First-principles data

| Compound | System | Method | Remark | Result |
|---|---|---|---|---|
| V_O with added H near the a-HfO2/a-SiO2 interface | 0.8 Å into the amorphous SiO2 from interface 1 | HSE06 hybrid DFT | one site in one model; a metastable level; includes a wider rearrangement of the stack; this method missed its lab check | defect level (0/-1) above EV of a-HfO2 2.60 eV |
| interstitial O near the interface of amorphous HfO2 on monolayer WSe2 | 0.1 Å into the monolayer WSe2 from interface 1, bonded to 1 Hf + 1 Se at charge 0, bonded to 3 Hf at charge -2 | HSE06+D3(BJ) | one site in one model; one charge is only metastable; includes a wider rearrangement of the stack; the defect moves or rebonds away from this site; not converged with the cell's size; its depth differs with its charge; this method missed its lab check | defect level (-1/-2) above EV of a-HfO2 1.11 eV; (-1/-2) charge transition level below the CBM of amorphous HfO2 4.44 eV |